Computed values

## UScSr2O6 (#225)
r2SCAN+U results
mean atomic volume: 14.8 Å3/atom

## LuAlF6 (Fm-3m)
DFT-r2SCAN results
theoretical density: 4.32 g/cc
decomposition energy (negative if stable): 31 meV/atom
cohesive energy: 5.75 eV/atom

## SnPtPd2 (#123)
DFT-r2SCAN results
enthalpy of formation: -0.48 eV/atom

## spinel manganese dioxide, element: Na
r2SCAN+U results
average binding energy E_b of Na in the voids of the host lattice: 3.03 eV/atom
average Na intercalation voltage: 3.03 V
volume expansion upon Na insertion: 18.8 %

## PtYb (#221)
DFT-PBE results
theoretical density: 14.58 g/cc
decomposition energy (negative if stable): 26 meV/atom
cohesive energy: 4.62 eV/atom
total density of states (TDOS) at E_F: 2.40 per eV per atom

## VBe12 (I4/mmm)
r2SCAN+rVV10 results
mean atomic volume: 8.3 Å3/atom

## B27-titanium monoboride
DFT-r2SCAN results
enthalpy of formation: -0.89 eV/atom
lab value: formation enthalpy = -160.2 kJ/mol (orthorhombic, 298 K)

## ScV6Ge4Sb2 (P6/mmm)
DFT-r2SCAN results
largest atomic magnetic moment: 0.10 μB
μ_0M_s: 0.04 T
abs(P(E_F)): 25 %
min(E_non-FM) − E_FM: 0.0 meV per magnetic atom